DFT results

TlCu3Ti2S5 (P21/m) was studied in DFT-PBEsol (remark: the magnetic order is undecided), where its largest atomic moment equals 0.69 μB, its magnetisation equals 0.12 T, its size of the spin polarisation at Fermi level equals 52 % and its lead of parallel spins over the best other order equals 1 meV per magnetic atom.

Fe2CuGe (P-3m1) was studied in DFT-r2SCAN, where its formation energy equals 0.0 eV per atom.

Ga3S4 (C2/m) was studied in r²SCAN+rVV10, where its magnetic moment equals 0.0 μB per atom.

Within DFT-r2SCAN, YCo4Al8 (I4/mmm) is found to have a density of 4.88 g/cm³, an energy above competing phases of 49 meV/atom, a cohesive energy of 4.45 eV/atom and a states at Fermi level of 0.50 per eV per atom.

Within DFT-r2SCAN, LiBeTiF7 (R3) is found to have a shear modulus of 10 GPa and a Young's modulus of 25 GPa.

Within DFT-r2SCAN, the (111) surface of Rh2FeIn (Fm-3m) is found to have a surface energy of 2.0 J/m².

CaMgFeTe3 (P21/m) was studied in DFT-r2SCAN, where its largest atomic moment equals 3.26 μB, its magnetisation equals 0.00 T and its lead of parallel spins over the best other order equals -203 meV per magnetic atom.

Hf2Nb2Fe4Ge3Si4 (I4/mmm) was studied in DFT-r2SCAN, where its formation energy equals -0.5 eV per atom.

Mg3Fe3SnGe2 (Pmmn) was studied in DFT-r2SCAN, where its density equals 5.46 g/cm³, its energy above competing phases equals 101 meV/atom, its cohesive energy equals 3.45 eV/atom and its states at Fermi level equals 0.43 per eV per atom.

Within DFT-r2SCAN, the (100) surface of ZrMn4Si2 (P42/mnm) is found to have a work function of 3.9 eV.

SbSiTe2 (P-3m1) (non-spin-polarized) was studied in r²SCAN+rVV10, where its formation energy equals 0.0 eV per atom.

BaMg3O4 (Pmn21) was studied in DFT-r2SCAN, where its formation energy equals -2.9 eV per atom.

Fe6Zn (C2/m) was studied in DFT-r2SCAN, where its density equals 7.90 g/cm³, its energy above competing phases equals 8 meV/atom, its cohesive energy equals 4.21 eV/atom and its states at Fermi level equals 0.63 per eV per atom.

Within self-consistent phonons (a learned potential corrected by r²SCAN, on DFT's structure as the potential relaxed it when warm), Y11Sb5O28 (Pm) (temperature: 300) is found to have a temperature from which it is stable by SCPH in a potential corrected to r2SCAN of 590 K and an anharmonicity σ, without zero-point motion, at 300 K by SCPH in a potential corrected to r2SCAN of 0.21.

Within DFT-r2SCAN, V5Mn4Al2Si (P-3m1) is found to have a formation energy of -0.3 eV per atom.

Within r²SCAN+U, Cu5CoSc6O13 (Amm2) is found to have a largest atomic moment of 2.73 μB, a magnetisation of 0.00 T and a lead of parallel spins over the best other order of -250 meV per magnetic atom.